Calculated properties

PBE0-D3(BJ)//ωB97X-D3(BJ) run on the gas-phase dissociative electron attachment e⁻ + Co(EtCp)(OH) → Co(OH)⁻ + EtCp (remark: not checked against measurements) finished: Eth (thermochemical, 0 K) = 2.28 eV
ωB97M-V//ωB97X-D3(BJ) run on the gas-phase ion-pair formation e⁻ + Zr(vinyl)(NMe2)3 → Zr(vinyl)(NMe2)2⁺ + NMe2⁻ + e⁻ (remark: not checked against measurements) finished: Eth (thermochemical, 0 K) = 8.65 eV
CCSD(T)//ωB97X-D3(BJ) run on the gas-phase dissociative ionization e⁻ + OsOF4 → OsOF3⁺ + F + 2 e⁻ (remark: not checked against measurements; some of this molecule's thresholds have a large triples correction) finished: Eth (thermochemical, 0 K) = 14.31 eV
ωB97M-V//ωB97X-D3(BJ) run on gas-phase ion-pair formation e⁻ + VH(vinyl)3 → VH(vinyl)2⁺ (rearranged) + C2H3⁻ + e⁻ (remark: not checked against measurements; unsure, as CCSD(T) disagrees) finished: Eth (thermochemical, 0 K) = 7.01 eV
ωB97M-V//ωB97X-D3(BJ) run on the gas-phase dissociative electron attachment e⁻ + Sc(NMe2)2(OH) → Sc(NMe2)(OH)⁻ + NMe2 (remark: not checked against measurements) finished: Eth (thermochemical, 0 K) = 3.08 eV
B2GP-PLYP-D3(BJ)//ωB97X-D3(BJ) run on gas-phase dissociative electron attachment e⁻ + V(NtBu)H3 → V(NtBu)H2 + H⁻ (remark: not checked against measurements; the double hybrid and the other functionals disagree; spin-contaminated) finished: Eth (thermochemical, 0 K) = 2.48 eV
r2SCAN-D4//ωB97X-D3(BJ) run on gas-phase dissociative ionization e⁻ + La(NMe2)2(OH) → La(NMe2)(OH) + NMe2⁺ (rearranged) + 2 e⁻ (remark: not checked against measurements) finished: Eth (thermochemical, 0 K) = 9.08 eV
r2SCAN-D4//ωB97X-D3(BJ) run on the gas-phase dissociative electron attachment e⁻ + CoCp(CO)(OH2) → CoCp(OH2)⁻ (rearranged) + CO (remark: not checked against measurements; a ground state's spin is unsure) finished: Eth (thermochemical, 0 K) = 0.21 eV
ωB97M-V//ωB97X-D3(BJ) run on the gas-phase dissociative electron attachment e⁻ + LaCp2(SiH3) → LaCp2⁻ + SiH3 (remark: not checked against measurements; a ground state's spin is unsure; spin-contaminated) finished: Eth (thermochemical, 0 K) = 2.31 eV
B2GP-PLYP-D3(BJ)//ωB97X-D3(BJ) run on the gas-phase dissociative electron attachment e⁻ + Ga(NH2)(NHtBu)2 → Ga(NH2)(NHtBu) + NHtBu⁻ (remark: not checked against measurements) finished: Eth (thermochemical, 0 K) = 2.87 eV
ωB97M-V//ωB97X-D3(BJ) run on gas-phase ion-pair formation e⁻ + Ti(CH2tBu)Cl3 → Ti(CH2tBu)Cl2⁺ (rearranged) + Cl⁻ + e⁻ (remark: not checked against measurements) finished: Eth (thermochemical, 0 K) = 7.61 eV
CCSD(T)//ωB97X-D3(BJ) run on gas-phase dissociative ionization e⁻ + SiCl3(NEt2) → SiCl2(NEt2)⁺ + Cl + 2 e⁻ (remark: not checked against measurements) finished: Eth (thermochemical, 0 K) = 11.22 eV